NaCuSe in Cmcm, No. 63, under 2 GPa pressure by HSE06 -> calculated band gap 2.48 eV
Ta2WMoP4 in Pmm2 by MACE-MPA-0 (machine-learned potential) -> softest optical mode frequency at q = 0 (negative if unstable) 74.78 cm-1